Computed values

Sn5Te6 (C2/m) by DFT (r2SCAN) => formation energy from the elements -0.23 eV atom⁻¹
Cs24SrPr7O24 (Cm) by r2SCAN0 => formation energy from the elements -1.87 eV atom⁻¹
Ba2CdAs2 (Cmc2_1) by DFT (r2SCAN) => formation energy from the elements -1.16 eV atom⁻¹
ordered ZnTe0.8Se0.2 (I-4) by r2SCAN+rVV10 => formation energy from the elements -0.58 eV atom⁻¹
V2FeGe (P42/mmc) by DFT (r2SCAN) => formation energy from the elements -0.28 eV atom⁻¹
Ca4Os6O19 (I23) by DFT (r2SCAN) => formation energy from the elements -1.78 eV atom⁻¹
Sr5Al10Si14O48 (P1) by DFT (r2SCAN) => formation energy from the elements -3.19 eV atom⁻¹
BaZnOTe (P6_3mc) by DFT (r2SCAN) => formation energy from the elements -1.84 eV atom⁻¹
Mn3Pt (P-4m2) by DFT (r2SCAN) => formation energy from the elements -0.47 eV atom⁻¹
PbSn2As2 (R-3m) by r2SCAN+rVV10 => formation energy from the elements -0.10 eV atom⁻¹
Mg2Si (Fm-3m) by DFT (r2SCAN) => formation energy from the elements -0.20 eV atom⁻¹ [observed: formation enthalpy = -63.59 kJ/mol (cubic)]
Cu4Au3Zn (P4/mmm) by DFT (r2SCAN) => formation energy from the elements -0.08 eV atom⁻¹
Mg26BeSe27 (Fm-3m) by B3LYP => formation energy from the elements -1.41 eV atom⁻¹
3R-niobium disulphide by optB86b-vdW => formation energy from the elements -1.13 eV atom⁻¹ [observed: NbS2 (phase not stated): formation enthalpy = -356 kJ/mol (298.15 K)]
Ti9O17 (P-1) by DFT (r2SCAN) => formation energy from the elements -3.30 eV atom⁻¹
NbCoB2 (Pnma) by DFT (r2SCAN) => formation energy from the elements -0.60 eV atom⁻¹
La3WO7 (P2_1/m) by r2SCAN+U => formation energy from the elements -3.37 eV atom⁻¹
Nd2Ru3Pd (R-3m) by DFT (r2SCAN) => formation energy from the elements -0.33 eV atom⁻¹
Pr2PtO4 (Cmce) by DFT (r2SCAN) => formation energy from the elements -2.74 eV atom⁻¹
spinel MgSc2Se4 (Fd-3m) by DFT (r2SCAN) => formation energy from the elements -1.83 eV atom⁻¹
Ba2YInSe5 (Cmc2_1) by r2SCANh => formation energy from the elements -1.98 eV atom⁻¹
YCo4B (P6/mmm) by revTPSS => formation energy from the elements -0.28 eV atom⁻¹
CsSc(SeO3)2 (P6_3mc) by r2SCAN+rVV10 => formation energy from the elements -1.93 eV atom⁻¹
Tl2CaSe2 (Ibam) by r2SCAN+rVV10 => formation energy from the elements -0.97 eV atom⁻¹
CeAl4 (I4/mmm) by DFT (r2SCAN) => formation energy from the elements -0.34 eV atom⁻¹ [observed: CeAl4 (phase not stated): formation enthalpy = -39 kcal/mol (298 K)]
Ag16Ga8AlB7Se32 (I-4) by hybrid DFT (HSE06) => formation energy from the elements -0.40 eV atom⁻¹
Nd3BiO6 (R-3) by DFT (r2SCAN) => formation energy from the elements -3.00 eV atom⁻¹
tin tetrafluoride (I4/mmm) by r2SCAN+rVV10 => formation energy from the elements -2.67 eV atom⁻¹ [observed: formation enthalpy = -1188 kJ/mol (298.15 K)]
ordered MgSn0.9375Si0.0625AsP (C2) by HSEsol => formation energy from the elements -0.37 eV atom⁻¹
Zr3Fe4Ge4 (Immm) by DFT (r2SCAN) => formation energy from the elements -0.48 eV atom⁻¹
Ca2Zn6Ge3 (P-62m) by DFT (r2SCAN) => formation energy from the elements -0.37 eV atom⁻¹
Bi4MoSi5O18 (Pm) by hybrid DFT (HSE06) => formation energy from the elements -2.16 eV atom⁻¹